{"formula": "In4Al3Sb7", "sg": "Imm2", "case": "Cd substituting for In (site 2 of 2), 1 in 8", "xc": "TASK", "remark": "doubtful", "calculated widest gap near the Fermi level [eV]": 1.048}
{"formula": "calcium peroxide", "sg": "C2/c", "xc": "r²SCAN", "formation energy [eV/atom]": -2.16, "observed": "CaO2 (I4/mmm): formation enthalpy -661 kJ/mol (298 K)"}
{"formula": "TiVCoAl", "sg": "F-43m", "xc": "MACE-MPA-0+D3(BJ) (machine-learned potential)", "longitudinal speed of sound in a polycrystal [km/s]": 7.022, "transverse speed of sound in a polycrystal [km/s]": 3.676, "elastic Debye temperature [K]": 523.3}
{"formula": "Pt2Pd2Ni5", "sg": "C2/m", "xc": "GGA-PBEsol", "lattice constant a [Å]": 10.94, "lattice constant b [Å]": 3.725, "lattice constant c [Å]": 5.812, "density [g/cm³]": 13.25, "mean distance to the nearest neighbour [Å]": 2.509, "β of the conventional cell [°]": 108.5}
{"formula": "TiIrRhGa", "sg": "I-4m2", "case": "W_{Ti}, 1-in-8 replacement", "xc": "HSE", "density of states within about 0.4 eV of the Fermi level [states/eV per atom]": 0.246}
{"formula": "NbPd2Al", "sg": "P4/mmm", "xc": "r²SCAN", "density of states within about 0.4 eV of the Fermi level [states/eV per atom]": 0.585}
{"formula": "(010)-oriented Sn5S6 surface", "sg": "C2/m", "case": "d_slab = 11.2 Å", "xc": "HSE", "ionization energy [eV]": 5.26}
{"formula": "SrTe2", "sg": "Pnma", "case": "Va_{Te}^{0} (8-fold site), Sr-rich limit, 24-atom supercell", "xc": "DFT-LDA", "remark": "doubtful: it includes the strain energy of another functional's geometry", "formation energy [eV]": -0.55}
{"formula": "(010)-oriented TiMoAl2 surface", "sg": "Imm2", "case": "d_slab = 6.3 Å", "xc": "HSE", "remark": "doubtful: it includes the strain energy of another functional's geometry", "surface energy [J/m2]": 2.01}
{"formula": "Co5Si3", "sg": "Cmmm", "xc": "DFT-LDA", "remark": "doubtful", "highest zone-centre vibration of the computed cell [cm⁻¹]": 484.9}
{"formula": "Si3GeC6", "sg": "Cm", "xc": "MACE-MPA-0 (machine-learned potential)", "longitudinal speed of sound in a polycrystal [km/s]": 9.422, "transverse speed of sound in a polycrystal [km/s]": 5.559, "elastic Debye temperature [K]": 848.8}
{"formula": "(100)-oriented Ca4Mg surface", "sg": "I4/m", "case": "d_slab = 9.6 Å", "xc": "MEAM (force field)", "surface energy [J/m2]": 0.47}
{"formula": "hafnium germanate", "sg": "I4_1/amd", "case": "H_{i}^{0}, simulation box of 36 atoms", "xc": "HSE", "largest shift of a host atom [Å]": 0.556}
{"formula": "In2Ga4Te3Se3", "sg": "Cm", "case": "atomically thin sheet, 1 ML", "xc": "r2SCAN+D3(BJ)", "cleavage energy [J/m2]": 0.25}
{"formula": "Rb2MgClBr3", "sg": "Immm", "case": "(100) surface, 7.5 Å film", "xc": "HSE", "calculated smallest direct gap [eV]": 4.784}
{"formula": "Rh2PtIn", "sg": "P4/mmm", "xc": "HSEsol", "density of states within about 0.4 eV of the Fermi level [states/eV per atom]": 0.550}